Simulation summary

PET-MAD-S 1.6 (machine-learned potential) run on HgZrS₂ (space group R3̄m) finished: ΔHf = -1.35 eV per atom
MACE-MPA-0 (machine-learned potential) run on Nb₂SnBaO₈(100) slab (space group C2/m), 4.5 Å slab finished: specific surface energy = 1.38 J m-2